First-principles data

Formula, Symmetry, Method, Result
RhCu, Pmma, LDA, D(E) averaged from about 0.4 eV below to about 0.4 eV above E_F 1.424 states/eV per atom; spin polarization near E_F -1.91 %; largest local magnetic moment (spin contribution) 0.109 μB
AlB2P3, P-6m2, LDA, D(E) averaged from about 0.4 eV below to about 0.4 eV above E_F 0.240 states/eV per atom